DFT results

1. AlTa3C2 (P6_3/mmc, no. 194), point defect O_C, 1 out of 16: PBE DOS near EF (about ±0.4 eV) 0.239 states/eV per atom
2. HfSn3Te2S6, sheet: LDA DOS near EF (about ±0.4 eV) 0.175 states/eV per atom
3. 1T-nickel ditelluride (P-3m1, no. 164): BLYP DOS near EF (about ±0.4 eV) 0.512 states/eV per atom
4. vanadium(II) selenide (VSe) (P6_3/mmc, no. 194), (11-20)-oriented surface, film thickness 3.6 Å: PBE (remark: not the ground state) DOS near EF (about ±0.4 eV) 0.819 states/eV per atom, spin polarisation near the Fermi level 43.22 %, largest local magnetic moment (spin contribution) 2.876 μB
5. CuAl (Pm-3m): r2SCAN DOS near EF (about ±0.4 eV) 0.290 states/eV per atom
6. BAlPSb (Pmm2, no. 25), point defect V_Al^{×}, 32 atoms per supercell: PBE (remark: doubtful) DOS near EF (about ±0.4 eV) 0.098 states/eV per atom
7. Co3NiSi8 (Pmmm), Fe substituting for Co (site 1 of 2), 1 in 6: PBE DOS near EF (about ±0.4 eV) 0.326 states/eV per atom
8. TiMo3Al2C2 (P3m1), neutral Al-on-Mo antisite (site 2 of 3), 32-atom cell: PBE DOS near EF (about ±0.4 eV) 0.474 states/eV per atom
9. Mn3Ba2As2O2 (I-4m2, no. 119), point defect Ge_As, 1 out of 8: PBE DOS near EF (about ±0.4 eV) 0.289 states/eV per atom, net magnetic moment of the simulation cell (spin only) 17.82 μB, largest local magnetic moment (spin contribution) 3.939 μB
10. Mo2Ta3Zr3Si4 (Amm2, no. 38), point defect Mn_Mo (next to 1 Mo, 4 Si, 6 Ta and 4 Zr), 1 out of 4: SCAN DOS near EF (about ±0.4 eV) 0.561 states/eV per atom, spin polarisation near the Fermi level -4.83 %, net magnetic moment of the simulation cell (spin only) 3.317 μB, largest local magnetic moment (spin contribution) 3.498 μB
11. Mo2WNbSe8 (P3m1, no. 156), point defect Al_Mo (site 2 of 2), 16.7% Al doping: GFN1-xTB (tight binding) DOS near EF (about ±0.4 eV) 0.503 states/eV per atom
12. AgAuCa2Sb4 (P-4m2, no. 115), point defect V_Au^{×}, 32 atoms per supercell: PW91 DOS near EF (about ±0.4 eV) 0.502 states/eV per atom